Simulation summary

calcium copper phosphide CaCu2P2 in I4/mmm, #139 | r2SCAN | mass per unit volume: 4.90 g cm⁻³ | formation energy with respect to competing phases: 20 meV per atom | E_coh: 3.99 eV/atom | density of states at the Fermi level: 0.24 per eV per atom